Computed values

HfC (hafnium(IV) carbide) [Fm-3m], vacancy-mediated migration of In, substituting for Hf, as a complex with a vacant Hf site by optB86b-vdW on r²SCAN geometries (remark: the same calculation in r2SCAN missed its lab check; a lower resting form isn't counted; a lower path may be missing) -> Q at fixed vacancy concentration 3.28 eV
MoC (molybdenum monocarbide) [P-6m2], vacancy-mediated migration of Si, substituting for C, as a complex with a vacant C site by DFT-r2SCAN (remark: this method missed its lab check) -> Q at fixed vacancy concentration 2.39 eV
MoN (molybdenum mononitride) [Pnma], vacancy-mediated migration of Zn, on the Mo site, paired with a V_Mo, axes b < c < a by optB86b-vdW on r²SCAN geometries (remark: the same calculation in r2SCAN missed its lab check; the perfect host can distort, which makes this less sure; a structure wasn't relaxed in its final electronic state) -> Q at fixed vacancy concentration 2.91 eV
HfN [Fm-3m], Ge migration by the vacancy mechanism, on Hf's site, paired with a vacancy of Hf by PBEsol on r²SCAN geometries (remark: the same calculation in r2SCAN missed its lab check) -> Q at fixed vacancy concentration 3.34 eV
ScAl [Pm-3m], Os migration by the vacancy mechanism, on Al's site, paired with a vacancy of Al by DFT-r2SCAN (remark: this method missed its lab check) -> Q at fixed vacancy concentration 2.86 eV
NiSi2 (nickel disilicide) [Fm-3m], vacancy-mediated migration of Sb, substituting for Si, as a complex with a vacant Si site by optB86b-vdW on r²SCAN geometries (remark: the same calculation in r2SCAN missed its lab check; an upper bound) -> Q at fixed vacancy concentration 0.66 eV
TiC (titanium(IV) carbide) [Fm-3m], vacancy-mediated migration of In, substituting for C, as a complex with a vacant C site by PBEsol on r²SCAN geometries (remark: the same calculation in r2SCAN missed its lab check) -> Q at fixed vacancy concentration 2.95 eV
V2N [P-31m], Cd migration by the vacancy mechanism, on V's site, paired with a vacancy of V by optB86b-vdW on r²SCAN geometries (remark: the same calculation in r2SCAN missed its lab check) -> Q at fixed vacancy concentration 2.25 eV
CoSi2 [Fm-3m], Bi migration by the vacancy mechanism, on Si's site, paired with a vacancy of Si by optB86b-vdW on r²SCAN geometries (remark: the same calculation in r2SCAN missed its lab check) -> Q at fixed vacancy concentration 0.38 eV
RuSi (ruthenium monosilicide) [Pm-3m], vacancy-mediated migration of In, substituting for Ru, as a complex with a vacant Ru site by RPBE on r²SCAN geometries (remark: the same calculation in r2SCAN missed its lab check; may not be converged with the cell's size) -> Q at fixed vacancy concentration 2.74 eV
ZrN (zirconium(III) nitride) [Fm-3m], vacancy-mediated migration of Os, substituting for N, as a complex with a vacant N site by DFT-r2SCAN (remark: this method missed its lab check) -> Q at fixed vacancy concentration 3.19 eV
RuAl (ruthenium monoaluminide) [Pm-3m], vacancy-mediated migration of Os, substituting for Ru, as a complex with a vacant Ru site by DFT-r2SCAN (remark: this method missed its lab check) -> Q at fixed vacancy concentration 2.48 eV
TiB2 (titanium diboride) [P6/mmm], vacancy-mediated migration of Mn, substituting for Ti, as a complex with a vacant Ti site by RPBE on r²SCAN geometries (remark: the same calculation in r2SCAN missed its lab check; may not be converged with the cell's size) -> Q at fixed vacancy concentration 5.05 eV
VN (vanadium(III) nitride) [P-6m2], vacancy-mediated migration of Hf, V-site substitutional–vacancy pair, vacancy also on the V site by RPBE on r²SCAN geometries (remark: the same calculation in r2SCAN missed its lab check; a structure wasn't relaxed in its final electronic state) -> Q at fixed vacancy concentration 1.86 eV
Mo3Si (trimolybdenum silicide) [Pm-3n], vacancy-mediated migration of Mn, substituting for Mo, as a complex with a vacant Mo site by PBEsol on r²SCAN geometries (remark: the same calculation in r2SCAN missed its lab check; an upper bound) -> Q at fixed vacancy concentration 2.34 eV
Ta2C (ditantalum carbide) [P-3m1], vacancy-mediated migration of Rh, substituting for Ta, as a complex with a vacant Ta site by optB86b-vdW on r²SCAN geometries (remark: the same calculation in r2SCAN missed its lab check) -> Q at fixed vacancy concentration 2.52 eV